With DFT-r2SCAN, we obtain for copper-vacancy-assisted migration of copper-site tungsten in fcc copper (path: the lowest for long-range travel) (remark: a rival form or path lies close; the same calculation in PBEsol missed its lab check) an activation volume for migration (positive when the barrier increases with pressure) of -1.2 Å3, a lowest slope of migration energy vs. tensile biaxial strain in the (111) plane among hop orientations of -13 meV/%, a rate of change of the diffusion barrier with equibiaxial tensile strain in the (111) plane, highest value over orientations of 44 meV/%, a minimum strain derivative of the migration barrier over orientations, uniaxial stress along [100] (tensile strain positive) of -81 meV/% and a max. dE_m/dε over orientations (uniaxial stress ∥ [100], tensile ε > 0) of 44 meV/%.